{"compound": "unimolecular decomposition RhO3⁻ → O⁻ + RhO2 in vacuum", "method": "ωB97M-V//ωB97X-D3(BJ)", "remark": "not checked against measurements; the double hybrid and the other functionals disagree", "dissociation energy at 0 K [eV]": 5.17}